Calculated properties

clean (2 × 1) Si(001) surface, band of the antisymmetric B-H stretch of BH2 bonded to Si (one mode per cell) at the reacting site after the step BH3(g) → BH2* + H* (at the two atoms of one dimer (bare Si and bare Si)), 2.4 nm² cell
functional: r2SCAN+rVV10
remark: the product may have lower forms
mean length of the stretching bonds: 1.194 Å
Cartesian force constant between the bond's two atoms (along the bond): 22.2 eV/Å²

α-cristobalite SiO2(101) with 4.9 NH2 per nm², band of the symmetric N-H stretch of NH2 bonded to Hf and Si (one mode per cell) at the reacting site after the step N-H* + HfCl4 → N-HfCl3* + HCl, 1.6 nm² cell
functional: r2SCAN+rVV10
remark: one of several forms of this termination; the product may have lower forms
mean length of the stretching bonds: 1.024 Å
Cartesian force constant between the bond's two atoms (along the bond): 37.8 eV/Å²